DFT results

| Formula | Symmetry | Case | Functional | Remark | Frequency of resonant phonon scattering [THz] |
|---|---|---|---|---|---|
| 4H-SiC | P6₃mc | zinc replacing carbon (Zn_{C}), 4H host, spin-1/2 defect on the hexagonal carbon lattice site, net charge -1 | PBEsol (partly with r²SCAN force constants) + T-matrix | not checked against measurements; the defect's scattering is probably a little low; a weak resonance can come from the cell's size; leaves out scattering by the defect's spin or reorientation; rough, as its electronic state depends on the k-points; sensitive to a small gap between the defect's levels | 3.5 |